First-principles data

r²SCAN+rVV10 predicts that EtSH adsorbed on a free monolayer of MoSe2 (coverage 0.66 per nm², intact) has a surface distortion energy of 0.00 eV, a molecular deformation energy on adsorption of 0.00 eV, an interaction energy of adsorbate and substrate frozen in their adsorbed geometries of -0.34 eV and a nonlocal vdW term of the adsorption energy of -0.23 eV.
r²SCAN+rVV10 gives acetylacetone (enol) adsorbed on fluorinated rutile GeO2(110), with 5.6 terminal F and 5.6 bridging F per nm² (coverage 0.93 per nm², intact) (remark: the gap nearly closes, so it's sensitive to the cell and method) a surface distortion energy of 0.02 eV, a molecular deformation energy on adsorption of 0.01 eV, an interaction energy of adsorbate and substrate frozen in their adsorbed geometries of -0.64 eV and a nonlocal vdW term of the adsorption energy of -0.36 eV.
r²SCAN+rVV10 gives SiHCl3 on alpha-cristobalite SiO2(101) bearing 4.9 surface F per nm² (coverage 0.61 per nm², intact) a surface distortion energy of 0.00 eV, a molecular deformation energy on adsorption of 0.00 eV, an interaction energy of adsorbate and substrate frozen in their adsorbed geometries of -0.37 eV, a nonlocal vdW term of the adsorption energy of -0.24 eV, a change in zero-point vibrational energy on adsorption of 0.01 eV and a highest harmonic ν̃ of the adsorbate of 2308 cm-1.
r²SCAN+rVV10 predicts that CH4 on amorphous Ta2O5 with 4.7 OH/nm² (coverage 0.79 per nm², intact) (remark: one small patch, and a learned potential made the glass; the surface is metastable, as it has a lower form) has a surface distortion energy of 0.00 eV, a molecular deformation energy on adsorption of 0.00 eV, an interaction energy of adsorbate and substrate frozen in their adsorbed geometries of -0.26 eV, a nonlocal vdW term of the adsorption energy of -0.14 eV, a change in zero-point vibrational energy on adsorption of 0.04 eV and a highest harmonic ν̃ of the adsorbate of 3136 cm-1.